Q: What does PBE give for the (001) surface of Co3Cu2 in Immm (12.6 Å film)?
A: The net magnetization is 1.0 Bohr magnetons per atom.

Q: What does LDA give for a free-standing 2D crystal of O1-cobalt dioxide in P-3m1 (2 layers thick)?
A: The net magnetization is 0.3 Bohr magnetons per atom.